Computed values

Mn5BeTe6 [Cm] by MACE-MPA-0 (machine-learned potential) (remark: not the ground state) => v$_{t}$ (polycrystal) 1.825 km s⁻¹, Debye temperature from elastic constants 193.8 K
Ba2As3P3 [Cm] by r²SCAN => v$_{t}$ (polycrystal) 2.257 km s⁻¹, Debye temperature from elastic constants 249.9 K
Sc$_{5}$GeSe$_{3}$S$_{2}$ [Cm] by PET-OMAD-S (machine-learned potential) => v$_{t}$ (polycrystal) 3.248 km s⁻¹, Debye temperature from elastic constants 391.7 K
Be$_{2}$Cd$_{2}$SnPb$_{3}$As$_{8}$ [C2] by PET-OMAD-S (machine-learned potential) => v$_{t}$ (polycrystal) 1.879 km s⁻¹, Debye temperature from elastic constants 212.2 K
ordered Zr$_{1.5}$Ti$_{0.5}$B [Cm] by r²SCAN => v$_{t}$ (polycrystal) 3.640 km s⁻¹, Debye temperature from elastic constants 477.8 K
Cs$_{4}$ZnCd$_{3}$As$_{4}$ [I$\bar{4}$2m] by PET-OMAD-S (machine-learned potential) => v$_{t}$ (polycrystal) 1.560 km s⁻¹, Debye temperature from elastic constants 165.9 K
Pd$_{4}$Cd$_{3}$Ag$_{2}$ [Immm] by MACE-MPA-0 (machine-learned potential) => v$_{t}$ (polycrystal) 1.768 km s⁻¹, Debye temperature from elastic constants 228.4 K
Sc$_{2}$Al$_{3}$SiGe [Cm] by SevenNet-0 (machine-learned potential) => v$_{t}$ (polycrystal) 2.645 km s⁻¹, Debye temperature from elastic constants 340.2 K